DFT results

formula & symmetry & system & theory & result & experimental value \\
\hline
hafnium(IV) sulfide (HfS2) & P21/c & - & DFT (PBE) & crystallographic density Dx 6.551 g/cm^3; ⟨dNN⟩ 2.540 Å; cell length a 6.135 Å; b lattice parameter 6.364 Å; unit-cell edge length c 6.390 Å; interaxial angle β in the conventional cell 99.60 deg & HfS2 (hexagonal, P-3m1): density 6.03 g/cm³ (theoretical density) \\
diamond cubic elemental silicon & - & - & DFT (PBE) & crystallographic density Dx 2.273 g/cm^3; ⟨dNN⟩ 2.371 Å; cell length a 5.475 Å; average nearest-neighbor distance at the 4-coordinate Si site 2.371 Å & density 2.33 g/cm³ (bulk), a = 5.43 Å (face-centred cubic) \\
Li2FeCl4 & Cmmm & - & DFT (PBEsol) & crystallographic density Dx 2.722 g/cm^3; ⟨dNN⟩ 2.463 Å; cell length a 7.226 Å; b lattice parameter 10.18 Å; unit-cell edge length c 3.507 Å; average nearest-neighbor distance at the 6-coordinate Fe site 2.442 Å & - \\
MgZn2O3 & P63mc & - & DFT (PBEsol) & crystallographic density Dx 4.756 g/cm^3; ⟨dNN⟩ 1.971 Å; cell length a 3.252 Å; unit-cell edge length c 15.48 Å; average nearest-neighbor distance at the 4-coordinate Mg site 1.969 Å & - \\
NbZrMo2Si8 & Amm2 & - & r2SCAN meta-GGA & crystallographic density Dx 5.586 g/cm^3; ⟨dNN⟩ 2.521 Å; cell length a 7.703 Å; b lattice parameter 3.452 Å; unit-cell edge length c 13.43 Å; average nearest-neighbor distance at the 10-coordinate Mo site 2.639 Å & - \\
B2 TiRu & Pm-3m & - & DFT (PBE) & crystallographic density Dx 8.457 g/cm^3; ⟨dNN⟩ 2.668 Å; cell length a 3.081 Å; average nearest-neighbor distance at the 8-coordinate Ti site 2.668 Å & a = 3.06 Å (CsCl type) \\
CdZnTe2 & P3m1 & - & DFT (PBEsol) & crystallographic density Dx 5.846 g/cm^3; ⟨dNN⟩ 2.673 Å; cell length a 4.410 Å; unit-cell edge length c 7.301 Å; average nearest-neighbor distance at the 4-coordinate Zn site 2.660 Å & - \\
potassium hexabromoselenate(IV) (K2SeBr6) & Fm-3m & under uniaxial strain of -1% in the [110] direction & r2SCAN meta-GGA & crystallographic density Dx 3.680 g/cm^3; ⟨dNN⟩ 2.821 Å; shortest K nearest-neighbour distance 3.673 Å; longest K–X distance (X = first-shell neighbor) 3.712 Å; strain averaged over the two transverse directions 0.262 % & - \\
B1 cadmium(II) telluride & - & biaxially strained by -0.5% in the (001) plane & DFT (PBEsol) & crystallographic density Dx 7.484 g/cm^3; ⟨dNN⟩ 2.978 Å; shortest Cd nearest-neighbour distance 2.978 Å; longest Cd–X distance (X = first-shell neighbor) 3.003 Å; strain perpendicular to the (001) plane 0.356 % & unstrained CdTe (ZnS type (cubic), F-43m): density 5.858 g/cm³ (powder, 301 K, X-ray diffraction) \\
cubic SrTiO3 & Pm-3m & - & DFT (PBEsol) & crystallographic density Dx 5.141 g/cm^3; ⟨dNN⟩ 2.111 Å; cell length a 3.899 Å; smallest separation between any titanium atom and another atom 1.949 Å & density 5.13 g/cm³ (synthetic), a = 3.91 Å (single crystal, substrate, X-ray diffraction) \\
MoAsBr & P-6m2 & - & rVV10 & crystallographic density Dx 6.618 g/cm^3; ⟨dNN⟩ 2.660 Å; cell length a 3.228 Å; unit-cell edge length c 13.94 Å; average nearest-neighbor distance at the 3-coordinate As site 2.631 Å & - \\
Hf2ZrNbSe8 & P-3m1 & - & PBE+D3(BJ) & crystallographic density Dx 6.974 g/cm^3; ⟨dNN⟩ 2.654 Å; cell length a 3.650 Å; unit-cell edge length c 24.21 Å; average nearest-neighbor distance at the 3-coordinate Se site 2.654 Å & - \\